- reaction 2 Ni(iPr-dad)2(g) + 3 [Al(CH3)2Cl]2(g) → Ni2Al3(s) + 3/2 AlCl3(g) + 3/2 AlCl(g) + 12 CH3CCH(g) + 8 HCN(g) + 22 H2(g), iPr-dad: 1,4-diisopropyl-1,4-diazabutadiene: ωB97M-V with measured sublimation enthalpies and rev-vdW-DF2's formation energy of the solid (remark: this method missed its lab check) heat of reaction at 298 K (ΔH) 42.10 eV
- reaction Ni(PF3)4(g) + SiH3CH3(g) → NiSi(s) + 4 PF3(g) + H2(g) + CH4(g): ωB97M-V with measured sublimation enthalpies and rev-vdW-DF2's formation energy of the solid (remark: this method missed its lab check) heat of reaction at 298 K (ΔH) -0.33 eV
- reaction 2 WOCl4(g) + 3 H2(g) → W(s) + WO2Cl2(g) + 6 HCl(g): CCSD(T) with measured sublimation enthalpies heat of reaction at 298 K (ΔH) 0.73 eV
- the reaction 1/2 [CoCl2]2(g) + 2/3 SiH3CH3(g) → Co(s) + 2/3 SiCl3CH3(g) + H2(g): ωB97M(2) with measured sublimation enthalpies (remark: the same calculation in ωB97M-V missed its lab check) heat of reaction at 298 K (ΔH) -1.90 eV